Simulation summary

According to a mean-field microkinetic model on optB88-vdW//rev-vdW-DF2 (worse than guessing on published processes), thermal ALD of CuAl2 on Al-terminated θ-CuAl2(001) from [Cu(Me-amd)]2, then AlH(CH3)2 (doses: 10 Pa for 2 s then 100 Pa for 10 s, with 5 s purges, Me-amd: N,N'-dimethylacetamidinate) (remark: this model missed its lab check; growth from the precursor alone may be false; the precursor already loosens a ligand as it lands; the model has no sink for the precursor's carbon, so any that stays limits growth; saturation is unsure, as dense layers rebuild the surface; the cycles deposit an excess of the co-reactant's metal, off the film's composition, with solid AlN favoured; the co-reactant alone keeps depositing its own metal) has a net areal density of Al atoms added per cycle at 300 °C of 92000 atoms/nm², a net areal density of Cu atoms added per cycle at 300 °C of 2.6 atoms/nm², a net areal density of Al atoms added per cycle at 400 °C of 180000 atoms/nm² and a net areal density of Cu atoms added per cycle at 400 °C of 2.4 atoms/nm². At the a mean-field microkinetic model on rev-vdW-DF2 (worse than guessing on published processes) level, the thermal ALD recipe for Al3Sc that alternates ScBr3 (first) and AlH3(N(CH3)3) (second) on (111)-oriented, Al/Sc-terminated Al3Sc (doses: 10 Pa for 2 s then 100 Pa for 10 s, with 5 s purges) (remark: this model missed its lab check; saturation is unsure, as dense layers rebuild the surface; the cycles deposit an excess of the co-reactant's metal; growth may be false, as a reactant would probably just condense) shows a net areal density of Al atoms added per cycle at 300 °C of 1.2e+07 atoms/nm² and a net areal density of Sc atoms added per cycle at 300 °C of 0.012 atoms/nm². At the a mean-field microkinetic model on r2SCAN+rVV10//rev-vdW-DF2 (worse than guessing on published processes) level, thermal ALD of Al3Ti on Al-terminated Al3Ti(110) from Ti(N(CH3)2)2Cl2, then AlCl3, then H2 (doses: 10 Pa for 2 s then 100 Pa for 10 s then 100 Pa for 10 s, with 5 s purges) (remark: this model missed its lab check; growth from the precursor alone may be false; the model has no sink for the precursor's carbon, so any that stays limits growth; saturation is unsure, as dense layers rebuild the surface; no growth of Al3Ti, with solid AlN favoured; that may be false, as this functional puts deposition too far uphill; the precursor alone deposits more if its residues can form a compound; not yet steady) shows a net areal density of Al atoms added per cycle at 400 °C of -0.34 atoms/nm² and a net areal density of Ti atoms added per cycle at 400 °C of -0.11 atoms/nm². According to a mean-field microkinetic model on optB88-vdW//rev-vdW-DF2 (worse than guessing on published processes), thermal ALD of RuAl on Al-terminated RuAl(100) from Ru(acac)3, then AlCl3, then H2 (doses: 10 Pa for 2 s then 100 Pa for 10 s then 100 Pa for 10 s, with 5 s purges, acac: acetylacetonate) (remark: this model missed its lab check; the model has no sink for the precursor's carbon, so any that stays limits growth; saturation is unsure, as dense layers rebuild the surface; no growth of RuAl, with solid Al2O3 favoured; that may be false, as this functional puts deposition too far uphill) has a net areal density of Al atoms added per cycle at 300 °C of 0.00 atoms/nm², a net areal density of Ru atoms added per cycle at 300 °C of 0.00 atoms/nm², a net areal density of Al atoms added per cycle at 400 °C of 0.00 atoms/nm² and a net areal density of Ru atoms added per cycle at 400 °C of 0.00 atoms/nm². At the a mean-field microkinetic model on RPBE//rev-vdW-DF2 (worse than guessing on published processes) level, thermal ALD of CoAl on Al/Co-terminated CoAl(110) from CoCp2, then Al(CH3CH(CH2)CH3)3 (doses: 10 Pa for 2 s then 100 Pa for 10 s, with 5 s purges) (remark: this model missed its lab check; the model has no sink for the precursor's carbon, so any that stays limits growth; no growth of CoAl; that may be false, as this functional puts deposition too far uphill) shows a net areal density of Al atoms added per cycle at 100 °C of 0.00 atoms/nm² and a net areal density of Co atoms added per cycle at 100 °C of 0.00 atoms/nm². According to a mean-field microkinetic model on optB88-vdW//rev-vdW-DF2 (worse than guessing on published processes), AB-type thermal ALD of TiAl (A = TiI4, B = Al(C2H5)3) on the Al-terminated γ-TiAl(110) surface (doses: 10 Pa for 2 s then 100 Pa for 10 s, with 5 s purges) (remark: this model missed its lab check; saturation is unsure, as dense layers rebuild the surface; the cycles deposit an excess of the co-reactant's metal, with solid C favoured; the co-reactant alone keeps depositing its own metal) has a net areal density of Al atoms added per cycle at 400 °C of 24 atoms/nm² and a net areal density of Ti atoms added per cycle at 400 °C of 0.13 atoms/nm². At the a mean-field microkinetic model on r2SCAN+rVV10//rev-vdW-DF2 (worse than guessing on published processes) level, thermal ALD of NiAl on Al/Ni-terminated NiAl(110) from Ni(CH2CHCH2)2, then Al(C2H5)3 (doses: 10 Pa for 2 s then 100 Pa for 10 s, with 5 s purges) (remark: this model missed its lab check; growth from the precursor alone may be false; the model has no sink for the precursor's carbon, so any that stays limits growth; no growth of NiAl, with solid C favoured; that may be false, as this functional puts deposition too far uphill) shows a net areal density of Al atoms added per cycle at 200 °C of 0.00 atoms/nm² and a net areal density of Ni atoms added per cycle at 200 °C of 0.00 atoms/nm². According to a mean-field microkinetic model on r2SCAN+rVV10//rev-vdW-DF2 (worse than guessing on published processes), thermal ALD of RhAl on Al/Rh-terminated RhAl(110) from Rh(Me-amd)(CO)2, then AlH(CH3)2 (doses: 10 Pa for 2 s then 100 Pa for 10 s, with 5 s purges, Me-amd: N,N'-dimethylacetamidinate) (remark: this model missed its lab check; growth from the precursor alone may be false; the precursor already loosens a ligand as it lands; the model has no sink for the precursor's carbon, so any that stays limits growth; unlimited, CVD-like growth from an endless supply of gas, off the film's composition, with solid C favoured) has a net areal density of Al atoms added per cycle at 100 °C of 0.00 atoms/nm², a net areal density of Rh atoms added per cycle at 100 °C of 0.84 atoms/nm², a net areal density of Al atoms added per cycle at 200 °C of 0.0091 atoms/nm², a net areal density of Rh atoms added per cycle at 200 °C of 360 atoms/nm², a net areal density of Al atoms added per cycle at 300 °C of 5.7 atoms/nm² and a net areal density of Rh atoms added per cycle at 300 °C of 38000 atoms/nm². According to a mean-field microkinetic model on optB88-vdW//rev-vdW-DF2 (worse than guessing on published processes), thermal IrAl ALD (starting surface: Al/Ir-terminated IrAl(110), dose order: Ir(acac)3, Al(CH3)3, H2) (doses: 10 Pa for 2 s then 100 Pa for 10 s then 100 Pa for 10 s, with 5 s purges, acac: acetylacetonate) (remark: this model missed its lab check; the model has no sink for the precursor's carbon, so any that stays limits growth; the cycles deposit an excess of the co-reactant's metal, with solid Al4C3 favoured; the co-reactant alone keeps depositing its own metal) has a net areal density of Al atoms added per cycle at 400 °C of 8.8 atoms/nm² and a net areal density of Ir atoms added per cycle at 400 °C of 0.019 atoms/nm². At the a mean-field microkinetic model on optB88-vdW//rev-vdW-DF2 (worse than guessing on published processes) level, thermal-mode ALD of Al3Ta, step 1 TaF5, step 2 Al(CH3)2Cl, step 3 H2, on the Al-terminated Al3Ta(110) growth surface (doses: 10 Pa for 2 s then 100 Pa for 10 s then 100 Pa for 10 s, with 5 s purges) (remark: this model missed its lab check; saturation is unsure, as dense layers rebuild the surface; no growth of Al3Ta, with solid TaC favoured; that may be false, as this functional puts deposition too far uphill) shows a net areal density of Al atoms added per cycle at 100 °C of 0.00 atoms/nm² and a net areal density of Ta atoms added per cycle at 100 °C of 0.043 atoms/nm².